Computed values

SiH$_{2}$I$_{2}$ on the Si-terminated (021) facet of TiSi$_{2}$ in the C49 structure (axis convention a < c < b) / rev-vdW-DF2 / r$_{max}$(I–Si), adsorbate-internal bonds: 2.47 Å / Si–H bond length in the adsorbate: 1.49 Å